Computed values

We ran OFR2 on thallium silver cadmium sulfide (TlAgCdS2) [P2/c] and found that its hole mass (harmonic mean over directions) is 0.943 m_e.

We ran r²SCAN on Bi6 O8 Se1 [R-3] (remark: doubtful) and found that its hole mass (harmonic mean over directions) is 1.783 m_e.

We ran MS1 on lutetium sulfide (Lu2S3) [R-3m] (+2% (0001) biaxial strain, out-of-plane dimension fixed) and found that its hole mass (harmonic mean over directions) is 0.920 m_e.

We ran TASK on CH3GeNO [Pnma] (at a pressure of 4 GPa) and found that its hole mass (harmonic mean over directions) is 2.635 m_e.

When Co1 P1 Te1 [P213] is calculated with MGGAC, the hole mass (harmonic mean over directions) is 0.349 m_e.

When magnesium zinc cadmium sulfide (Mg4Zn3CdS8) [C2] is calculated with DFT-LDA, the hole mass (harmonic mean over directions) is 0.501 m_e.

We ran GGA-PBEsol on chalcopyrite ZnSiP2 [I-42d] ((001) biaxial strain, ε = +0.8%) and found that its hole mass (harmonic mean over directions) is 0.264 m_e, its energy relative to the unstrained cell is 0.978 meV/atom and its mean in-plane stress, positive in tension is 1.109 GPa. Experiment gives unstrained ZnSiP2 (I-42d) a hole mass of 0.4 m_e.

When barium bismuth copper sulfide (BaBiCuS3) [Cmcm] is calculated with r²SCAN, the hole mass (harmonic mean over directions) is 1.893 m_e.

When yttrium scandium oxide (Y3ScO6) [R-3] ((10-10) biaxial strain, ε = +1.5%) is calculated with GGA-PBEsol (remark: doubtful), the hole mass (harmonic mean over directions) is 1.562 m_e.

When Ge1 O6 Sn2 Zn3 [P4mm] (at a pressure of 2 GPa) is calculated with rev-vdW-DF2 (remark: doubtful), the hole mass (harmonic mean over directions) is 0.879 m_e.

We ran DFT-LDA on C2 Cd1 N2 Se2 [P21/c] and found that its hole mass (harmonic mean over directions) is 1.258 m_e.

We ran r2SCAN+rVV10 on indium iron iodide (InFeI3) [C2/m] (remark: doubtful) and found that its hole mass (harmonic mean over directions) is 2.749 m_e.

We ran HSE on Gd1 H1 O1 [R-3m] ((0001) biaxial strain, ε = -1.5%) and found that its hole mass (harmonic mean over directions) is 0.846 m_e and its largest spin moment on one atom is 6.844 μB.

When Cs1 Sb1 Se1 Te1 [R3m] is calculated with GGA-PBEsol (remark: doubtful), the hole mass (harmonic mean over directions) is 0.470 m_e.

When Cd3 Pb1 S3 Te1 [R3m] is calculated with GGA-PBEsol, the hole mass (harmonic mean over directions) is 0.491 m_e.

We ran GGA-PBEsol on LiBSe2 [I-42d] and found that its hole mass (harmonic mean over directions) is 0.363 m_e and its median energy of the optical transitions is 5.762 eV.